## baddeleyite (ZrO₂), Sc_Zr-V_O complex, charge +2, spin 1/2, on the O site with 3 Zr at a mean 2.09 Å, about C1 symmetry, nucleus: Zr with 7 O at 2.04 to 2.28 Å, 4.66 Å from the atom with the most spin
DD-PBE0 on HSE06 geometries results
remark: the isotropic part is numerically unsure by about 3 MHz; the isotropic part lacks core polarization
⁹¹Zr Fermi contact term A_iso: -3.30 MHz